DFT results

1. MnBi2Se2Te2 (R3m), sheet, 2 layers: DFT (LDA) (remark: doubtful) valence band maximum below the vacuum level 4.32 eV
2. O3-type NaCrS2 (R-3m), (11-20) surface, 7.1 Å film: HSEsol valence band maximum below the vacuum level 5.28 eV
3. TiSiC2 (P63mc), (11-20) surface, 4.8 Å film: RPBE valence band maximum below the vacuum level 3.75 eV
4. Hf3ZrSe8 (P2/m), sheet, 1 layer: DFT-HSE06 valence band maximum below the vacuum level 5.99 eV
5. ZnCdSe2(11-20) slab (R3m), d_slab = 6.2 Å: DFT-PBEsol valence band maximum below the vacuum level 5.65 eV
6. SnSSe (P21/m), atomically thin sheet, 1-layer: revPBE+D3(BJ) valence band maximum below the vacuum level 6.04 eV
7. PbGeSSe(100) slab (Pmn21), d_slab = 4.1 Å: DFT-HSE06 valence band maximum below the vacuum level 5.12 eV
8. Ge2SiH, sheet: WC valence band maximum below the vacuum level 4.56 eV
9. hexagonal diamond tin(0001) slab (P63/mmc), hydrogen-terminated film, 3.8 Å thick: DFT-PBEsol valence band maximum below the vacuum level 4.90 eV
10. ilmenite-type MgSnO3 (R-3), (0001) surface, 18.8 Å film: SCAN valence band maximum below the vacuum level 6.50 eV
11. ε-indium monoselenide (P-6m2), atomically thin sheet, 3-layer slab: DFT-HSE06 valence band maximum below the vacuum level 5.86 eV
12. W2S3Se (P2/m), atomically thin sheet, 4-layer slab: PBE0@PBE valence band maximum below the vacuum level 5.37 eV